r2SCAN gives the (111) surface of orthorhombic AgCa2Si3 (Fmmm) a work function of 3.42 eV. r2SCAN predicts that the (21-31) surface of hexagonal Hf3Sc (P63/mmc) has a work function of 3.38 eV. r2SCAN predicts that the (001) surface of monoclinic Ti8C2N3 (C2/m) has a work function of 4.76 eV. r2SCAN gives the (001) surface of orthorhombic V2P (Pnma) a work function of 4.48 eV. r2SCAN gives the (11-20) surface of CaCu3Ga2 (P6/mmm) a work function of 3.97 eV. r2SCAN predicts that the (10-16) surface of hexagonal GaInPd2 (P63/mmc) has a work function of 4.37 eV. r2SCAN gives the (211) surface of L12 YPt3 (Pm-3m) a work function of 4.16 eV. r2SCAN gives the (112) surface of monoclinic Ir4Mg7La3 (C2/m) a work function of 3.44 eV. r2SCAN gives the (10-11) surface of rhombohedral Fe4VTi5 (R-3m) a work function of 3.56 eV. r2SCAN+rVV10 predicts that the (411) surface of tetragonal CdNa8 (I4/mmm) has a work function of 2.86 eV. r2SCAN+rVV10 predicts that the (310) surface of tetragonal In4Se (I4/m) has a work function of 4.02 eV. r2SCAN predicts that the (111) surface of tetragonal Zr2N (P42/mnm) has a work function of 3.87 eV. r2SCAN predicts that the (3-2-12) surface of rhombohedral MoV6 (R-3) has a work function of 3.89 eV. r2SCAN predicts that the (110) surface of PdGa2 (Fm-3m) has a work function of 4.57 eV. r2SCAN gives the (111) surface of cubic RhEu2H6 (Fm-3m) a work function of 1.43 eV. r2SCAN gives the (103) surface of orthorhombic IrTiHf (Imma) a work function of 3.87 eV. PBEsol gives the (120) surface of tetragonal Ti5Te4 (I4/m) a work function of 3.72 eV. r2SCAN predicts that the (103) surface of orthorhombic Sc3As2S (Immm) has a work function of 3.44 eV. r2SCAN predicts that the (011) surface of monoclinic Co2GeAs (P21/c) (no spin) has a work function of 4.98 eV. r2SCAN+rVV10 predicts that the (131) surface of TlEr3Te2 (C2/m) has a work function of 3.69 eV. r2SCAN+rVV10 predicts that the (010) surface of orthorhombic NiSc2S (Cmcm) (no spin) has a work function of 3.37 eV. PBEsol gives the (021) surface of orthorhombic ZrGe2 (Cmcm) a work function of 4.61 eV. r2SCAN predicts that the (010) surface of orthorhombic GaFeMn (Pnma) has a work function of 4.43 eV. r2SCAN predicts that the (100) surface of orthorhombic Pt3Ta (Pmmn) has a work function of 5.08 eV.